Calculated properties

- Cu3Au-type Ag3Au: PET-OMAD-S (machine-learned potential) volume 16.6 Å3/atom
- In2Ga4PSb5 (Pm), Ge substituting for Sb (site 2 of 5), 1 in 10: r2SCAN+SOC electronic density of states near the Fermi level (within about 0.4 eV) 0.138 states/eV per atom
- SnGe2 (P-3m1): PBE+D3(BJ) (remark: doubtful) electronic density of states near the Fermi level (within about 0.4 eV) 0.083 states/eV per atom
- Ru3Ga (0001) (P63/mmc), 4.4 Å thin film: BLYP magnetic moment 0.00 μ_B/atom
- LaScSi (100) (I4/mmm), 8.7 Å thin film: GGA-PBE surface energy per unit area 1.12 J m-2
- HgZnTe2 (11-20) (R3m), 4.4 Å thin film: WC (remark: doubtful: it includes the strain energy of another functional's geometry) surface energy per unit area 0.25 J m-2
- GeC (P63/mmc), sheet, 2 layers: DFT-LDA electron affinity (EA) 4.07 eV
- In3GaAl2N6 (P3m1), point defect Sc_In (site 3 of 3), 1/9 substitution: r²SCAN substitutional energy -3.66 eV